Calculated properties

H loss from cyclo[C(CHCH2)CHCH(O)CHCHCH]* to the surface, giving cyclo[C(CCH2)CHCH(O)CHCHCH]* + H*, on Mo(111)
functional: harmonic transition-state theory on r2SCAN+rVV10//rev-vdW-DF2
remark: the same calculation in rev-vdW-DF2 missed its lab check on barriers
log10 of the forward rate constant in s⁻¹ (200 °C): 5.7
log10 of the forward rate constant in s⁻¹ (300 °C): 7.0
log10 of the forward rate constant in s⁻¹ (400 °C): 7.9
log10 of the backward rate constant in s⁻¹ (300 °C, per site at unit coverages): 7.2